Simulation summary

[PET-MAD-S 1.6+D3(BJ) (machine-learned potential)] In₁₀P₈SbAs [#6]: lowest optical phonon at the zone centre (negative if imaginary) = 31.60 cm⁻¹